Computed values

We ran PET-OMAD-S (machine-learned potential) on Ca2Ag3AuSi2S8 (P2) and found that its ω_max(Γ) of the simulation cell is 531.0 cm⁻¹.
We ran CHGNet 0.3.0 (machine-learned potential) on orthorhombic VTi3O8 (C222, no. 21) and found that its ω_max(Γ) of the simulation cell is 702.0 cm⁻¹ and its enthalpy of mixing ΔH_mix from the I41/amd end members TiO2 and VO2 is -1.673 meV atom⁻¹.